DFT-HSE06 gives the (100) facet of PtFe2Ta (#119) (3.7 Å film) a N(E) within ~0.2 eV of E_F of 0.503 states/eV per atom, a spin polarization near E_F of -38.05 % and a highest spin magnetic moment among all atomic sites of 3.260 μB.
DFT (LDA) gives the (100) facet of NiPtFe2 (#139) (7.3 Å film) a N(E) within ~0.2 eV of E_F of 1.169 states/eV per atom, a spin polarization near E_F of -58.32 % and a highest spin magnetic moment among all atomic sites of 2.952 μB.
vdW-DF2 gives the (110) facet of Ni4IrSc5 (#123) (8.8 Å film) a N(E) within ~0.2 eV of E_F of 0.613 states/eV per atom.
HISS gives the (10-10) facet of hexagonal ZrO (7.6 Å film) a N(E) within ~0.2 eV of E_F of 0.366 states/eV per atom.
DFT-HSE06 gives the (010) surface of La6Te3SeS2 (C2/m) (19.3 Å film) a N(E) within ~0.2 eV of E_F of 0.409 states/eV per atom.
r²SCAN+SOC gives ordered Mg1.5Zn1.5La (#160) a N(E) within ~0.2 eV of E_F of 0.436 states/eV per atom.
DFT-HSE06 gives the (001) facet of IrTiGe (#62) (14.7 Å film) a N(E) within ~0.2 eV of E_F of 0.443 states/eV per atom.
DFT-r2SCAN predicts that an atomically thin sheet of SnVS2Se2 (#6) (2 layers) has a N(E) within ~0.2 eV of E_F of 0.330 states/eV per atom and a highest spin magnetic moment among all atomic sites of 1.313 μB.
DFT-PBEsol gives RuRhCo (I4mm) a N(E) within ~0.2 eV of E_F of 1.274 states/eV per atom, a ⟨v_F⟩ of 3.750 10⁵ m/s, a spin polarization near E_F of -3.24 %, a G_VRH of 170.0 GPa, a Young's modulus E in the Hill approximation of 424.5 GPa and a single-crystal elastic constant C11 of 525.7 GPa.
DFT (LDA) predicts that Ta2Mo (P4/nmm) has a N(E) within ~0.2 eV of E_F of 0.906 states/eV per atom.
DFT-PBEsol predicts that AuNb4SiC2 (#187) has a N(E) within ~0.2 eV of E_F of 0.544 states/eV per atom, a G_VRH of 86.85 GPa, a Young's modulus E in the Hill approximation of 229.8 GPa, a single-crystal elastic constant C11 of 312.5 GPa, a single-crystal elastic constant C12 of 143.9 GPa and a single-crystal elastic constant C13 of 182.0 GPa.
DFT-PBEsol predicts that the (101) facet of RhCa2 (#140) (4.6 Å film) has a N(E) within ~0.2 eV of E_F of 0.636 states/eV per atom.
DFT-PBEsol predicts that the (101) facet of Al5Pd4Co (#123) (11.6 Å film) has a N(E) within ~0.2 eV of E_F of 0.410 states/eV per atom, a spin polarization near E_F of 3.21 % and a highest spin magnetic moment among all atomic sites of 0.245 μB.
mBEEF gives the (110) surface of V2Mo (I4/mmm) (10.6 Å film) a N(E) within ~0.2 eV of E_F of 1.066 states/eV per atom.
DFT-PBEsol gives the (010) facet of W3HfC4 (#12) (7.8 Å film) a N(E) within ~0.2 eV of E_F of 0.490 states/eV per atom.
r²SCAN+SOC predicts that the (100) facet of TaZrSi (#129) (9.5 Å film) has a N(E) within ~0.2 eV of E_F of 0.815 states/eV per atom.
DFT (LDA) predicts that the (10-10) facet of BiSn3Te4 (#166) (6.6 Å film) has a N(E) within ~0.2 eV of E_F of 0.308 states/eV per atom.
DFT-PBEsol predicts that the (001) facet of RuMn5Nb6 (#71) (6.5 Å film) has a N(E) within ~0.2 eV of E_F of 0.976 states/eV per atom, a spin polarization near E_F of -45.87 % and a highest spin magnetic moment among all atomic sites of 1.919 μB.
DFT-PBEsol gives the (110) facet of Pd3VTi4 (#123) (10.2 Å film) a N(E) within ~0.2 eV of E_F of 1.290 states/eV per atom, a spin polarization near E_F of 6.51 % and a highest spin magnetic moment among all atomic sites of 0.976 μB.
HSEsol predicts that a (110) thin film of MgCa2Ba (about 12 Å thick (on the ordered crystal's own axes), with Li for the outermost Ca) (remark: doubtful) has a N(E) within ~0.2 eV of E_F of 0.685 states/eV per atom.
DFT (LDA) gives AgCs2F4 (#139) a N(E) within ~0.2 eV of E_F of 0.408 states/eV per atom.
optPBE-vdW gives MnAgZn (P4/nmm) a N(E) within ~0.2 eV of E_F of 0.575 states/eV per atom.
BEEF-vdW gives the (111) surface of K2VBr6 (Fm-3m) (17.6 Å film) a N(E) within ~0.2 eV of E_F of 0.618 states/eV per atom, a spin polarization near E_F of 99.99 % and a highest spin magnetic moment among all atomic sites of 1.116 μB.
MS1 predicts that the (10-10) facet of CrAgTe2 (#166) (4.5 Å film) has a N(E) within ~0.2 eV of E_F of 0.338 states/eV per atom, a spin polarization near E_F of 67.70 % and a highest spin magnetic moment among all atomic sites of 4.044 μB.